Within r²SCAN, TaPd₂Pt₅ [I4/mmm] is found to have a calculated band gap including spin-orbit coupling of 0.00 eV.